{"compound": "Ir(111)-(2×2) with 0.25 ML of O in fcc sites", "system": "C atom (in C7H9Ru; bonded to 3 C and Ru) of the adsorbed product of the step Ru(EtCp)2 → Ru(EtCp)* + EtCp*, 0.98 nm⁻² coverage", "method": "r2SCAN ΔSCF on r2SCAN+rVV10 geometries", "remark": "not checked against measurements; the product may have lower forms", "core-level C 1s binding-energy shift (relative to C bonded to 3 C and Ru in gaseous Ru(EtCp)2, after adding the adsorbate-free surface's work function) [eV]": 0.42, "initial-state part of the C 1s shift (relative to C bonded to 3 C and Ru in gaseous Ru(EtCp)2, after adding the adsorbate-free surface's work function) [eV]": 2.39, "final-state (screening) part of the C 1s shift (relative to C bonded to 3 C and Ru in gaseous Ru(EtCp)2, after adding the adsorbate-free surface's work function) [eV]": -1.97}
{"compound": "hexagonal gallium nitride", "system": "vacancy on the Ga sublattice paired with substitutional Be on the Ga site, total spin moment of 2 μB in the +2 charge state and 1 μB in the +1 charge state", "method": "DD-r2SCAN", "remark": "the same atoms are lower as another defect; such values missed their lab check", "vertical optical emission energy, conduction band to defect, charge +2 before capture [eV]": 2.09, "optical ionization energy (vertical) for electron detrapping from charge +1 [eV]": 3.52, "vertical emission energy for recombination of a valence band hole with the defect in charge state +1 [eV]": 0.17, "vertical photoionization energy for hole emission from charge state +2 [eV]": 1.60}
{"compound": "gas-phase reaction MoO2Cl2(C4H8O) → MoOCl2(C4H8O) + O", "system": "thf: tetrahydrofuran", "method": "r2SCAN-D4//ωB97X-D3(BJ)", "remark": "not checked against measurements; a ground state's spin is unsure", "bond cleavage energy at 0 K [eV]": 5.96}
{"compound": "Si2N2O", "system": "recoiling Si atom, sinoite structure, axes c < b < a, bonded to 3 N and 1 O, 200-atom cell at 0 K, kicked along [-1 -0.34 0.94], 36° from pointing at a bonded neighbour, on a line that passes 0.9 Å from the N atom 3.8 Å ahead, one trajectory after a recoil of 32.6 eV", "method": "DFT (r2SCAN)", "remark": "not checked against measurements; run without spin, though a magnetic state lies lower", "excess energy of the relaxed damaged cell over the undamaged cell [eV]": 15.86}
{"compound": "polar Pca2₁ ZrO2 containing Y on 12.5% of cation sites together with compensating O-site vacancies on 3.12% of O sites", "system": "(001) thin film under 0% biaxial strain, one quasirandom Zr28Y4O62 supercell", "method": "r2SCAN+rVV10", "remark": "a more distorted form of the stress-free polar phase is lower", "ECN(Y)": 6.8, "average bond length of Y [Å]": 2.296, "ECN(Zr)": 6.5, "average bond length of Zr [Å]": 2.137, "ECN(O)": 3.3, "average bond length of O [Å]": 2.149}
{"compound": "hexagonal lanthanum oxide", "space_group": "P-3m1, trigonal", "system": "substitutional Co on the La site, charge -2, spin 1, about C1 symmetry, nucleus: La with 7 O at 2.36 to 2.74 Å and 1 Co at 3.08 Å, 3.08 Å from the atom with the most spin", "method": "PBEsol on HSE06 geometries", "net spin within the atom's Voronoi cell [electrons]": -0.018}
{"compound": "amorphous In-Zn oxide (In:Zn = 1:1)", "system": "Zn atom (bonded to 4 O; 3.52 Å from the defect) at an O vacancy with one H 2.2 Å away (charge -1; as H on metal; the missing O was bonded to 2 In and 1 Zn; the metals nearest to the vacant site are Zn at 1.7 Å, In at 1.7 Å, In at 1.9 Å, Zn at 3.1 Å and Zn at 3.5 Å)", "method": "DFT (r2SCAN)", "remark": "such values missed their lab check; a learned potential made the glass; it may ionize in a larger cell; metals trap two of the electrons, and in HSE06 such forms are almost never as stable as charge +1", "⁶⁷Zn quadrupole coupling constant (C_Q) [MHz]": 43.7, "EFG asymmetry parameter η": 0.33}
{"compound": "baddeleyite (zirconia)", "system": "substitutional Si on the Zr site paired with substitutional Ga on the Zr site, charge 0, spin 1/2, about C1 symmetry, nucleus: O with 4 Zr at 2.15 to 2.36 Å, 2.51 Å from the atom with the most spin", "method": "r2SCAN on HSE06 geometries", "remark": "a lower, rearranged state exists; in a test radical the isotropic part was over 25% off the all-electron value", "a_iso(¹⁷O) [MHz]": -15.1, "¹⁷O dipolar hyperfine coupling T (A∥ = a_iso + 2T) [MHz]": -7.49}
{"compound": "the gas-phase protolysis SiH2ClOH + H2O → SiH2(OH)2 + HCl", "method": "ωB97M-V//ωB97X-D3(BJ)", "remark": "this method missed its lab check on activation energies", "activation enthalpy ΔH‡ at 298 K for the singlet pathway from isolated reactants [kJ/mol]": 61.8}
{"compound": "bond scission NiCl2* → NiCl* + Cl* on the δ-Ni2Si(100) slab (b < a < c) terminated in Ni and precovered with 22.9 Ni per nm²", "system": "1.05 nm² of surface per periodic cell", "method": "RPBE//rev-vdW-DF2", "remark": "no saddle was found on the path", "highest energy on the proposed pathway, referenced to products adsorbed on separate slabs [eV]": 0.30, "energy of the highest point on the proposed path relative to the gas-phase reactant [eV]": -2.91, "shift in the gas-referenced energy maximum of the proposed path relative to the clean surface [eV]": -0.39}
{"compound": "nitrogen vacancy with an added oxygen atom near the interface of Si3N4 deposited on the polar faces of GaN", "system": "1.5 Å into amorphous Si3N4 from interface 1 (Ga face, (0001), of GaN)", "method": "HISS", "remark": "one site in one model; the defect moves or rebonds away from this site; not checked against measurements", "ΔE_rxn for passivation at EF = (EC + EV)/2 of GaN (molecular O2 reservoir, negative = exothermic) [eV]": -5.41, "passivation reaction energy (negative if exothermic) from H2O, releasing H2 (Fermi level at mid-gap of GaN) [eV]": -2.65}
{"compound": "hydroxylated (-111) surface of monoclinic HfO2 with 2.3 terminal OH/nm² and 2.3 bridging OH/nm²", "system": "band of the Hf-F stretch of F bonded to Hf and W (mixed with the symmetric Hf-O stretch of OH bonded to two Hf; the higher in wavenumber of 2 such; 2 modes per cell) at the reacting site after the step O-H* + WF6 → O-WF5* + HF, cell covering 1.3 square nanometres", "method": "DFT (PBEsol)", "remark": "not checked against measurements; other bonds also changed, which the equation doesn't show; the product may have lower forms; less sure, as it couples to atoms that were held", "absolute IR intensity A per cell (E-field perpendicular to the surface) [km/mol]": 46}
{"compound": "α-quartz SiO2(0001) (9.7 geminal silanols per nm²) with 6.3 OH per nm² replaced by F", "system": "one impact of a neutral 50 eV Ar atom, incident along the normal, aimed at a point 0.1 Å from the highest Si atom, on a line that passes 1.10 Å from F 0.1 Å above the top and 1.50 Å from O 0.4 Å below the top, slab at 0 K, depths below the host's highest atom, negative above it", "method": "r2SCAN molecular dynamics", "remark": "one trajectory, not a mean", "nearest-neighbor distance of the projectile at t = 27.9 fs [Å]": 1.71, "nearest-neighbor distance of the projectile at t = 47 fs [Å]": 1.94, "nearest-neighbor distance of the projectile at t = 68 fs [Å]": 2.40, "nearest-neighbor distance of the projectile at t = 92 fs [Å]": 2.45, "nearest-neighbor distance of the projectile at t = 141.5 fs [Å]": 2.91, "nearest-neighbor distance of the projectile at t = 165.5 fs [Å]": 3.37}
{"compound": "zinc blende gallium phosphide", "system": "substitutional Cl on the P site, neutral, Cl relaxed off-center, defect concentration 1 × 10²⁰ cm⁻³, 300 K, RTA", "method": "PBEsol (partly with r2SCAN force constants) + T-matrix and Boltzmann transport", "remark": "the same calculation in r2SCAN missed its lab check; rough, as an atom is too loosely held to be harmonic", "frequency up to which the spectral thermal conductivity integrates to 50% of κ_lat [THz]": 1.1, "phonon mean free path ℓ at which the normalised accumulated κ is 50% [nm]": 440}
{"compound": "tetragonal (P42/nmc) ZrO2 doped with 6.25 at.% Ce (cation basis)", "system": "epitaxial constraint: polar phase (001), biaxial strain +2%, orientation of lowest energy for this phase, 1 SQS, Zr30Ce2O64", "method": "DFT (LDA)", "remark": "the same calculation in r2SCAN+rVV10 missed its lab check; the tetragonal cell is distorted, and is tetragonal only on average", "energy difference from the polar Pca2_1 film, E − E_film(Pca2_1) [meV per formula unit]": -12.3}
{"compound": "cleavage of SiH3Cl* into SiH3* + Cl* on a tetragonal WSi2(112) slab terminated by Si and pre-covered by 4.8 CH3 per nm²", "system": "1.24 nm² of surface per periodic cell", "method": "rev-vdW-DF2", "remark": "not checked against measurements", "surface reaction energy ΔE, each adsorbate in its own cell [eV]": 0.30}
{"compound": "amorphous mixed oxide of indium, gallium and zinc in the atomic proportions 10:1:1", "system": "O atom (bonded to 4 In at 2.06 to 2.58 Å), undefected host, quenched structure no. 5", "method": "r2SCAN with semicore states", "remark": "such values missed their lab check; a learned potential made the glass", "¹⁷O quadrupole coupling constant (C_Q) [MHz]": -1.32}
{"compound": "the reaction Mo(CH2CHCHCH2)3* → Mo(CH2CHCHCH2)2(CH2CHCHCH)* + H* on Mo(110) precovered with 11.4 H per nm²", "system": "1.75 nm² cell", "method": "rev-vdW-DF2", "remark": "this method missed its lab check on clean surfaces' barriers; the barrier may be far too high, as the path may not begin at the reactant's lowest pose", "Ea from the adsorbed reactant [eV]": 1.07, "Ea,app (from the gas-phase reactant) [eV]": -2.12}
{"compound": "orthorhombic Pmc2₁ MgZnO2 with Sb at 1.3×10²¹ cm⁻³ on 6.25% of Mg sites", "system": "ordered (non-random) alloy, ordered array of neutral dopants, undoped-host r2SCAN cell, site point group Cs, SOC off", "method": "HSE06 on r2SCAN geometries", "remark": "not checked against measurements; another form is close in energy, and other methods may prefer it; the valence band edge is ill-defined", "shift caused by doping in the lowest of the levels split from the top of the valence band [eV]": -0.141, "weight of the lowest split VBM level in the spectral function [%]": 46, "ΔE on doping of the 2nd-lowest split VBM level [eV]": 0.088, "SW of the 2nd-lowest VBM sublevel [%]": 39}
{"compound": "an O vacancy near the interface of amorphous Al2O3 on SnO(001)", "system": "2.7 Å into the amorphous Al2O3 from interface 1, total charge 0, reaction: the O vacancy + H2 → 2 H on its cations", "method": "HISS + transition-state theory with a kT/h prefactor", "remark": "one path at one site in one model; not checked against measurements", "base-10 logarithm of the zero-point-corrected forward rate in s⁻¹ at 125 °C": 6.3, "base-10 logarithm of the zero-point-corrected forward rate in s⁻¹ at 400 °C": 9.2}
{"compound": "shorted metal-ferroelectric-metal structure of Pca2_1 HfO2(001) with Ti-terminated TiN(111) as top and bottom electrodes", "system": "8 cation planes thick, rock-salt TiN strained to fit the film, abrupt single-domain model, polarization counted from cubic fluorite, with 1 O added for each outermost cation at its top interface, polarized away from the top interface", "method": "RPBE on r2SCAN+rVV10 geometries", "remark": "not checked against measurements", "Δ(E_CBM − EF) at the top interface relative to the stoichiometric termination [eV]": 0.38}
{"compound": "inward diffusion of N at the ferromagnetic Co(0001) surface", "system": "the most weakly bound atom of an adsorbed layer of 10.5 N atoms/nm² (5 per cell), with the others left on the surface, from its most stable site on the surface to that up to 2.15 Å deep", "method": "r2SCAN+rVV10 + harmonic transition-state theory on rescaled rev-vdW-DF2 geometries and vibrations", "remark": "not checked against measurements; a lower route may have been missed", "rate constant at 200 °C expressed as log₁₀(k/s⁻¹)": 1.8, "rate constant at 300 °C expressed as log₁₀(k/s⁻¹)": 3.7, "rate constant at 400 °C expressed as log₁₀(k/s⁻¹)": 5.1}
{"compound": "Ga_Al substitutional defect near the Al2O3/GaN(0001) interface", "system": "1.1 Å into the amorphous Al2O3 from interface 2, the N face, (000-1), of GaN against Al2O3, at a site bonded to 1 N + 4 O, Fermi level at the VBM of GaN, against α-Ga and fcc Al", "method": "DFT (r2SCAN)", "remark": "one site in one model; not checked against measurements", "formation energy for a defect charge of +1 [eV]": 3.23, "formation energy for a defect charge of 0 [eV]": 2.70}
{"compound": "diffusion of tin atoms along the Σ9 coincidence-site-lattice symmetric tilt boundary (221)[1-10] in fcc rhodium", "method": "RPBE", "remark": "the same calculation in r2SCAN missed its lab check", "solute segregation energy from the preferred site in bulk rhodium (negative for binding) [eV]": -0.24}